PET-OMat-S (machine-learned potential) run on cubic strontium difluoride, (001) plane strained biaxially by -2.4%, remaining dimensions unchanged finished: strain energy per atom = 9.677 meV/atom, mean in-plane stress σ∥ (positive = tensile) = -4.081 GPa
PET-OMat-S (machine-learned potential) run on c-boron nitride, +3% [110] uniaxial strain finished: strain energy per atom = 12.67 meV/atom, uniaxial stress (tension positive) = 22.95 GPa
PET-MAD-S 1.6 (machine-learned potential) run on InAlPAs (P3m1), +2.4% biaxial strain in the (0001) plane, other dimensions held finished: strain energy per atom = 13.93 meV/atom, mean in-plane stress σ∥ (positive = tensile) = 3.663 GPa
MACE-MPA-0 (machine-learned potential) run on lutecium (P63/mmc), (0001) plane strained biaxially by +3%, remaining dimensions unchanged finished: strain energy per atom = 18.28 meV/atom, mean in-plane stress σ∥ (positive = tensile) = 3.179 GPa
PET-MAD-S 1.6 (machine-learned potential) run on A-type lanthanum(III) oxide, -2.4% [0001] uniaxial strain finished: strain energy per atom = 2.217 meV/atom, uniaxial stress (tension positive) = -1.920 GPa
PBEsol run on zinc-blende CdTe (F-43m), -1.5% biaxial strain in the (001) plane finished: strain energy per atom = 2.162 meV/atom, mean in-plane stress σ∥ (positive = tensile) = -0.647 GPa
rVV10 run on ZrO2 (P42/nmc), +2% biaxial strain in the (001) plane finished: strain energy per atom = 14.59 meV/atom, mean in-plane stress σ∥ (positive = tensile) = 9.846 GPa
r2SCAN+D4 run on AlB2P2As (I-4m2), +1% [001] uniaxial strain finished: strain energy per atom = 1.045 meV/atom, uniaxial stress (tension positive) = 2.303 GPa